First-principles data

SnI₂ (stannous iodide) (P4₂/mmc) by r²SCAN+rVV10 => net magnetic moment μ 0.00 Bohr magnetons per atom